First-principles data

Task: estimate the r2SCAN result for monoclinic EuPS3 (space group P2_1/c) (at 600 K).
Answer: median free path (heat carriers) 25 nm, median speed (heat carriers) 2.1 km/s and median lifetime (heat carriers) 11 ps

Q: What does r2SCAN give for cubic MgLi2Si (space group P-43m) (at 300 K)?
A: The median free path (heat carriers) is 14 nm, the median speed (heat carriers) is 4.7 km/s and the median lifetime (heat carriers) is 3.2 ps.

Task: estimate the r2SCAN result for trigonal SnCu2BaS4 (space group P3_121).
Answer: isochoric specific heat at 298 K 0.363 J/(g K)

Q: What does r2SCAN give for trigonal Zn2SrP2 (space group P-3m1)?
A: The strongest infrared line is 256 cm-1, the strongest infrared line's intensity is 1460 km/mol, the total infrared intensity is 2356 km/mol and the highest polar longitudinal frequency is 321 cm-1.

Q: What does HSE06 with spin–orbit coupling give for electron carriers in chalcopyrite BeGeAs2?
A: The Seebeck coefficient at 300 K (doping 1e+18 per cm³) is -418 μV/K, the Seebeck coefficient at 300 K (doping 1e+19 per cm³) is -228 μV/K, the Seebeck coefficient at 300 K (doping 1e+20 per cm³) is -87 μV/K and the Seebeck coefficient at 300 K (doping 1e+21 per cm³) is -45 μV/K.

Q: What does r2SCAN give for rhombohedral CaBa2B6O12 (space group R-3)?
A: The rms displacement along one axis at 0 K (Ba) is 0.039 Å, the rms displacement along one axis at 0 K (Ca) is 0.048 Å, the rms displacement along one axis at 0 K (B) is 0.056 Å and the rms displacement along one axis at 0 K (O) is 0.063 Å.

Q: What does HSE06 give for BaTiF6 (space group R-3m)?
A: The electronic permittivity is 2.42, the refractive index is 1.56, the birefringence is 0.038, the reflectance below the gap is 0.047 and the electronic polarisability is 8.80 Å³ per formula unit.

Q: What does HSE06 with spin–orbit coupling give for electron carriers in aragonite-type LaBO3?
A: The Seebeck coefficient at 900 K (doping 1e+18 per cm³) is -810 μV/K, the Seebeck coefficient at 900 K (doping 1e+19 per cm³) is -612 μV/K, the Seebeck coefficient at 900 K (doping 1e+20 per cm³) is -414 μV/K and the Seebeck coefficient at 900 K (doping 1e+21 per cm³) is -216 μV/K.